DFT results

formula	system	method	remark	result
substrate-free HfO2 film 5 cation layers thick, cut parallel to the (010) plane of the non-polar Pbcn crystal	indexed on a 4.9 × 5.7 × 5.2 Å cell, bare	r²SCAN+rVV10	this method missed its lab check	expansion (+) or contraction (−) of the 1–2 cation layer spacing relative to bulk (numbering starts at the outermost layer, both faces averaged) -2.1 %; expansion (+) or contraction (−) of the 2–3 cation layer spacing relative to bulk (numbering starts at the outermost layer, both faces averaged) -0.6 %
isolated slab with 6 metal-atom layers built from bulk P21/c ZrO2 in the (100) orientation	with 1 HCl taken up on each face per 28 Å² cell	r²SCAN+rVV10	not checked against measurements	expansion (+) or contraction (−) of the 1–2 cation layer spacing relative to bulk (numbering starts at the outermost layer, both faces averaged) 0.2 %; expansion (+) or contraction (−) of the 2–3 cation layer spacing relative to bulk (numbering starts at the outermost layer, both faces averaged) 0.2 %; expansion (+) or contraction (−) of the 3–4 cation layer spacing relative to bulk (numbering starts at the outermost layer, both faces averaged) 0.0 %